Computed values

crystal	space group	case	lab value	functional	theoretical electronic band gap [eV]
NbRh5In4(110) surface	P4/mmm, No. 123	8.6 Å film	-	PBEsol	0.00
CrPt5(110) surface	P4/mmm, No. 123	3.8 Å film	-	r²SCAN	0.00
Mn2Fe2PdNi	Amm2, No. 38	-	-	HSE12s	0.00
TaNbAgS4	P3m1, No. 156	-	-	HSE03+SOC	0.00
CsReCl6(11-20) surface	R-3, No. 148	9.3 Å film	-	HSE06	1.15
Bi2Sb4STe8	Cm, No. 8	2D sheet, 2 layers	-	r2SCAN+D3(BJ)	0.62
Sc3GaO	P63/mmc, No. 194	-	-	r2SCAN+rVV10	0.00
NbVMn2	P4/mmm	(110) surface, 8.3 Å film	-	vdW-DF2	0.00
Cs2SnHg2Te4(100) surface	C2/m, No. 12	8.1 Å film	-	HSE06	1.71
Y2PtSi(010) surface	Amm2, No. 38	9.9 Å film	-	PBEsol	0.00
TaMoS2Se2	Pmc21, No. 26	2D sheet, 4 layers	-	HSE06+D3(BJ)	0.00
Hf4CoAg	P4/mmm, No. 123	-	-	HSE06	0.00
Pd3AuZn4(110) surface	P4/mmm, No. 123	10.2 Å film	-	BEEF-vdW	0.00
CoNi2Se4	C2/m, No. 12	-	-	r2SCAN+SOC	0.00
CuAlSeS	Cc	-	-	HSE06	2.71
Y4ZnC2Bi	P-6m2, No. 187	-	-	HSE06	0.00
CaHfNi2	P4/mmm, No. 123	-	-	OFR2	0.00
PdPb2	I4/mcm	(100) surface, 17.2 Å film	bulk PdPb2 (C16, I4/mcm): band gap = 0 eV (a metal, no gap)	HSE06	0.00
Nb3Ir4Zn(110) surface	P4/mmm, No. 123	10.1 Å film	-	HSE12	0.00
SrRhGa	P4/nmm, No. 129	-	-	optB88-vdW	0.00
PdPtSn2S8	P-1, No. 2	-	-	HSE06+D3(BJ)	1.05
TiMo2Al2	P4/mbm, No. 127	-	-	HSE06	0.00
CsAsS3	Immm, No. 71	-	-	DSH	3.93
CsAuTeSe2(001) surface	C2/c, No. 15	7.3 Å film	-	HSE06	2.24